Computed values

| Crystal | System | Method | Remark | Free-surface segregation energy from an interstitial site in bulk TiSi2 (negative if bound) (solute on the TiSi2 fracture surface) [eV] |
|---|---|---|---|---|
| interstitial N at the coincidence interface of C54 TiSi2(001) with two sheets of graphene | one solute atom per 0.59 nm², matched at 1:4 surface cells, rotated by 0.1°, graphene strained by -2.8% and -3.4%, with a the shortest axis and c the longest | r²SCAN+rVV10 | not checked against measurements; an idealized interface, with no sites tried inside the graphene; may depend strongly on the coverage; may not be fully relaxed; the fracture surfaces are metastable | -2.64 |